Simulation summary

formula & space group & case & functional & remark & result \\
\hline
Al$_{6}$AgNiRh$_{4}$ & C2/m & - & vdW-DF-cx & doubtful: it includes the strain energy of another functional's geometry & E$_{form}$ -0.78 eV atom⁻¹ \\
SnCa$_{2}$N$_{2}$ & C2/m & with the lattice vectors of Ca$_{2}$FeN$_{2}$ & DFT-r2SCAN & doubtful: the average over energy may be far from the value at the Fermi level itself, and can even change the other way & near-Fermi-level density of states (DOS, window half-width ≈ 0.2 eV) 0.070 states/eV per atom \\
silver tricyanomethanide & Ima2 & at 2 GPa & MS1 & doubtful & hole effective mass (harmonic mean over directions) 2.385 m_e \\
GaCr$_{3}$N & Cmcm & - & DFT-PBEsol & doubtful & incompressibility 160 GPa \\
AlLuZnSe$_{4}$ & I$\bar{4}$ & - & HSEsol & - & computed smallest direct gap 3.544 eV; median energy of optical transitions 6.308 eV \\
Bi$_{2}$InAu$_{2}$Ag & P$\bar{4}$m2 & with the lattice vectors of AgAu$_{2}$InSb$_{2}$ & DFT (LDA) & - & near-Fermi-level density of states (DOS, window half-width ≈ 0.2 eV) 0.367 states/eV per atom \\
Al$_{2}$Mg$_{2}$Se$_{5}$ & P$\bar{3}$m1 & at 1 GPa & DD-RSH-CAM & - & computed bandgap 2.63 eV \\
magnesium gallate & Cmce & - & DFT-PBEsol & - & volume 10.9 Å^3/atom \\